Computed values

Sr2ZrTiO6 in Fm-3m, +2% biaxial strain in the (111) plane / DFT-PBEsol / volume per atom: 13.2 Å³ per atom
intermetallic ZrAl in #123, under uniaxial strain of -1.6% in the [001] direction / DFT-r2SCAN / mean transverse normal strain: 0.510 %
Hg2AsF in #187, under biaxial strain of +0.75% in the (0001) plane / DFT-PBE / a-axis lattice constant: 4.625 Å / lattice constant c: 5.381 Å / ρ: 8.247 g/cm³ / mean NN distance: 2.670 Å / minimum first-shell distance around As: 2.670 Å / longest As bond length in the first coordination shell: 2.691 Å
CuPt-ordered GaAlAs2 in R3m, +2.4% biaxial strain in the (0001) plane / DFT-PBE / volume per atom: 24.5 Å³ per atom